With r2SCAN+rVV10//rev-vdW-DF2, we obtain for the surface reaction SiCl₂CH₃_ads → CH₃_ads + SiCl₂_ads on TaSi₂(101̄2), Si termination (remark: the same calculation in rev-vdW-DF2 missed its lab check) an activation barrier relative to the adsorbed reactant of 0.76 eV.
Calculations on an extra gallium atom in amorphous SiOₓ where x = 1.5 (defect charge +3, E_F at mid-gap, mean over cells (lowest-energy site in each)) with DFT-r2SCAN (remark: not checked against measurements; the glass is a bond-switching model) yield an incorporation energy with respect to bulk Ga of 6.92 eV and an E_sol (ref. free Ga atom) of 4.08 eV.
With rev-vdW-DF2, we obtain for the reaction AlH3(N(CH3)3)* → AlH3* + N(CH3)3* on Al-terminated θ-CuAl2(001) precovered with 2.2 acac per nm² (1.83 nm² cell, acac: acetylacetonate) (remark: this method missed its lab check on clean surfaces' barriers; the surface itself rearranges; the layer rearranges into a higher form than its reference, and a lower one may exist; the layer has a lower arrangement that the search missed; only an estimate, as no saddle converged) an activation barrier relative to the adsorbed reactant of 1.02 eV.
Calculations on tricarbonyl(2,3-dimethylbutadiene)ruthenium adsorbed on a full inhibitor layer of butanethiol (bound by BuSH → C4H9S* + ½ H2; 6.1 per nm²), less one molecule per cell, on Cu(111) (clean surface) (1.48 nm² surface unit cell) with rev-vdW-DF2//r2SCAN+rVV10 (remark: not checked against measurements) yield an adsorption energy for molecular (undissociated) adsorption, negative if favourable of -0.52 eV.
With rev-vdW-DF2, we obtain for subsurface O_i in Rh(111) (10.6 O/nm² adlayer (6 per cell), weakest-bound atom placed in its most stable position at most 2.15 Å beneath the surface, all others adsorbed) a lowest of the three O normal-mode frequencies in a rigid host of 510 1/cm, a median of the three oxygen vibration frequencies in the rigid-lattice approximation of 578 1/cm and a vibrational wavenumber of O in the frozen host (highest of its three modes) of 691 1/cm.
With DFT-HSE06, we obtain for the silicon vacancy in sinoite (Si₂N₂O) (charge +1, spin 1/2, about C1 symmetry, nucleus: Si with 1 O at 1.62 Å and 3 N at 1.72 to 1.73 Å, 3.42 Å from the atom with the most spin) (remark: the state is in doubt) an integrated spin magnetization in the atom's Voronoi volume of 0.001 electrons, a s-orbital spin population in the atom's PAW sphere of -0.001 electrons, a l = 1 component of the spin population in the atom's PAW sphere of -0.001 electrons and a d-projected spin magnetization within the atom's PAW sphere of 0.002 electrons.
Calculations on an isolated system of one neutral silicon atom and one neutral lanthanum atom (lowest-energy state found, separate α and β spatial orbitals) with scalar-relativistic Hartree-Fock (remark: unlike r2SCAN's) yield a number of unpaired electrons (n_α − n_β) at r = 0.25 Å of 5, a number of unpaired electrons (n_α − n_β) at r = 0.3 Å of 5, a number of unpaired electrons (n_α − n_β) at r = 0.35 Å of 3, a number of unpaired electrons (n_α − n_β) at r = 0.4 Å of 3, a number of unpaired electrons (n_α − n_β) at r = 0.6 Å of 3 and a number of unpaired electrons (n_α − n_β) at r = 1 Å of 5.
With HISS + transition-state theory with r2SCAN prefactors, we obtain for oxygen vacancy (V_O) in amorphous gallium zinc oxide with Ga:Zn = 2:1 (mean of the samples) (remark: a learned potential made the glass; not checked against measurements) a log10 of the effective defect diffusivity in cm²/s at 100 °C, Fermi level at the conduction band minimum, including trapping at charge 0 of -41.0, a log10 of the effective defect diffusivity in cm²/s at 200 °C, Fermi level at the conduction band minimum, including trapping at charge 0 of -32.5, a log10 of the effective defect diffusivity in cm²/s at 300 °C, Fermi level at the conduction band minimum, including trapping at charge 0 of -27.0 and a log10 of the effective defect diffusivity in cm²/s at 400 °C, Fermi level at the conduction band minimum, including trapping at charge 0 of -23.1.